{"formula": "one Xe atom on free-standing monolayer h-BN with a 16-atom hole (four rings, fused as in pyrene) whose 10 rim atoms each carry one H", "case": "the relaxed defect's two sides differ, and one is called the upper", "xc": "rev-vdW-DF2 on r2SCAN+rVV10 geometries", "remark": "r2SCAN+rVV10 missed its lab check on the few such cases measured", "adsorption energy (in its physisorption well on the upper side, negative if bound) [eV]": -0.161}
{"formula": "atomic P on the Si-terminated hexagonal MoSi2(10-11) surface", "case": "1.4 P atoms/nm², most stable site", "xc": "BEEF-vdW on rescaled rev-vdW-DF2 geometries", "remark": "the same calculation in rev-vdW-DF2 missed its lab check on pure metals", "adsorption energy (P taken from gaseous PH3 minus 3/2 H2, negative if exothermic) [eV]": -1.29}